Task: estimate the LDA result for the (11-20) surface of Ti2InN in R-3m (4.6 Å film).
Answer: average DOS within approximately ±0.2 eV of the Fermi level 0.540 states/eV per atom

Task: estimate the r²SCAN result for the (100) surface of Y2ScAu2 in P4/mbm (11.9 Å film).
Answer: average DOS within approximately ±0.2 eV of the Fermi level 1.014 states/eV per atom

Task: estimate the TM result for a Ca$_3$In$_2$Mg$_3$(10-10) slab in #189 (13.9-Å-thick slab).
Answer: average DOS within approximately ±0.2 eV of the Fermi level 0.787 states/eV per atom

Task: estimate the PBEsol result for an AlCuPd$_2$(100) slab in #139 (12.0-Å-thick slab) (remark: doubtful).
Answer: average DOS within approximately ±0.2 eV of the Fermi level 0.322 states/eV per atom